compound; system; theory; result
gaseous Co(CO)(NO)(SMe2); name: carbonyl(dimethyl sulfide)(nitrosyl)cobalt; ωB97X-D3(BJ); "center-to-ligand Co-C separation 1.802 Å; Co–N distance 1.710 Å; Co–S distance 2.270 Å; C–Co–N angle 124 degrees; C–Co–S angle 109 degrees; N–Co–S angle 124 degrees"
first-order saddle point on the gas-phase ligand-exchange pathway from Co(CH2CHCH2)(CO)3 + SiH2Cl2 to CoCl(CO)3 + SiH2ClCH2CHCH2; singlet pathway; ωB97X-D3(BJ); "r(Co–C) for the bond being broken 2.23 Å; order of the breaking cobalt-carbon bond from Mayer analysis 0.82; r(Si–Cl) for the bond being broken 2.37 Å; order of the breaking silicon-chlorine bond from Mayer analysis 0.66; length of the forming Co–Cl bond 3.02 Å; Mayer bond order of the incipient Co···Cl bond 0.21"
pre-reactive complex for gas-phase ligand exchange between Co(CH2CHCH2)(CO)3 and AlCl3 to form CoCl(CO)3 and Al(CH2CHCH2)Cl2; calculated as a singlet; ωB97X-D3(BJ); "interatomic distance R(Co-C) for the bond cleaved during the reaction 2.02 Å; Mayer bond order for the cobalt–carbon bond that undergoes cleavage in the reaction 1.96; interatomic distance R(Al-Cl) for the bond cleaved during the reaction 2.12 Å; Mayer bond order for the aluminum–chlorine bond that undergoes cleavage in the reaction 1.11; Co–Cl distance (bond formed in the reaction) 3.74 Å; Co-Cl Mayer bond order (bond formed by the reaction) 0.02"
product complex of the gas-phase silylation CoCp2 + SiH4 → Co(SiH3)Cp + CpH; spin multiplicity 2; ωB97X-D3(BJ); "interatomic distance R(Co-C) for the bond cleaved during the reaction 1.99 Å; Mayer bond order for the cobalt–carbon bond that undergoes cleavage in the reaction 1.27; interatomic distance R(H-Si) for the bond cleaved during the reaction 2.64 Å; Mayer bond order for the hydrogen–silicon bond that undergoes cleavage in the reaction 0.00; Co–Si distance (bond formed in the reaction) 2.25 Å; Co-Si Mayer bond order (bond formed by the reaction) 0.82"